Q: What does r²SCAN+D3(BJ) give for the (100) surface of ε1-Cu3Ge (space group Pmmn) (10.4 Å film)?
A: The density of electronic states g(E) within roughly 0.2 eV on either side of the Fermi level is 0.336 states/eV per atom.

Task: estimate the BEEF-vdW result for Y4Hf2As3P3 (space group Cm).
Answer: calculated VBM–CBM gap 0.00 eV